formula & space group & case & experiment & theory & remark & result \\
\hline
MgZr2 & C2/m, #12 & Zr-site Na (NaZr), 1 in 24 & - & BEEF-vdW & doubtful: it includes the strain energy of another functional's geometry & substitution energy E_sub 1.42 eV \\
LaBrI2 & Cmcm & sheet, 1 layer & - & MACE-MPA-0+D3(BJ) (machine-learned potential) & - & E_form -2.01 eV/atom \\
Y2Ni2Se & R-3m & (11-20) surface, 7.8 Å film & - & HISS & doubtful & E_vac − E_F 3.29 eV \\
Mg2AuSn & P4/mmm, #123 & (110) facet, 11.5 Å film & - & r2SCAN+rVV10 & doubtful: it includes the strain energy of another functional's geometry & surface energy per unit area 0.90 J/m² \\
Ti3Ru8Al5 & I4mm, #107 & neutral Al vacancy (VAl) (site 5 of 5), 32-atom cell & - & r2SCAN meta-GGA & - & mean radial displacement of the defect's first coordination shell (positive outward) -0.051 Å; largest atomic shift in the host crystal 0.093 Å \\
IrCo2NiGa4 & R-3m, #166 & (11-20) facet, 4.1 Å film & - & r2SCAN meta-GGA & - & density of states within about 0.2 eV of the Fermi energy 0.478 states/eV per atom; largest atomic spin magnetic moment 1.678 μ_B \\
Ga3BN4 & P-43m, #215 & - & - & HSE06 hybrid DFT & - & crystal density 5.871 g/cc; mean NN distance 1.748 Å; cell length a 4.274 Å; Ga–neighbour distance averaged over the 4 closest atoms 1.932 Å; B–neighbour distance averaged over the 4 closest atoms 1.638 Å \\
La4Zn3Si5 & P-6m2, #187 & Zn-site Hg (HgZn) (site 2 of 2), 1 in 9 & - & GGA-PBEsol & - & substitution energy E_sub 0.22 eV \\
I & C2, #5 & - & I2 (orthorhombic): band gap = 1.3 eV (approximate value) & r2SCAN meta-GGA & - & calculated largest E_g near the Fermi energy 1.106 eV; calculated HOMO-LUMO energy gap ΔE_HL 1.106 eV \\
Hg3Zn2SeTe4 & Imm2, #44 & (010) facet, 4.4 Å film & - & HSE06 hybrid DFT & - & electron affinity (EA) 3.42 eV \\
RbNaCdO2 & C2/c, #15 & (001) facet, 7.2 Å film & - & HSE06 hybrid DFT & - & surface energy per unit area 0.46 J/m² \\
La6TiNbBi10 & P-31m & - & - & PET-OMat-S (machine-learned potential) & - & polycrystalline shear wave velocity 1.655 km/s; Debye temperature from elastic constants 176.5 K \\